Computed values

Task: estimate the PET-OMAD-S (machine-learned potential) result for Ti substituting for W (site 3 of 4) in Ta2W3 in P4/mmm (1 in 24).
Answer: substitution energy E_sub -0.12 eV